Computed values

Compound; Space group; Method; Result
K₃Dy₂YO₆; C2/m, #12; r²SCAN; energy offset between the first and second valence bands 0.00 eV
Eu₂Os₂Si₂B; C2/m, #12; r²SCAN; "Vzz at the B nucleus -2.33 ×10²¹ V/m²; B-site field-gradient asymmetry parameter 0.27; unsigned quadrupole coupling constant (QCC) of B 2.29 MHz; highest ν_NQR(B) 1.16 MHz"
MgPd₂CuH; P4/mmm, #123; r²SCAN; density of states at the Fermi level 0.14 per eV per atom
CeAg₂Ge₂; I4/mmm, #139; r²SCAN; enthalpy of formation -0.5 eV atom⁻¹
W₂SeS₃; Pm, #6; r2SCAN+rVV10; "G 40.2 GPa; elastic modulus (E) 97.6 GPa; transverse contraction ratio 0.21; calculated density 8.01 g cm⁻³; B 37.9 GPa; A^U 6.5"
CrFe₂Ir₃; Cmmm, #65; r²SCAN; "ωp 2.98 eV; square root of the mean-square Fermi velocity 2.90 ×10⁵ m/s; ρ0 × λ 17.5 ×10⁻¹⁶ Ω m²; smallest intraband plasma frequency 2.50 eV; maximum plasma frequency 3.33 eV; product of resistivity and electron mean free path along the most favourable axis 14.2 ×10⁻¹⁶ Ω m²"
Rb₃BiCl₆; P2₁/c, #14; r2SCAN+rVV10; electron effective mass m* 2.40 mₑ
CaMgAmNbO6; Pc; r²SCAN; electron effective mass m* 6.20 mₑ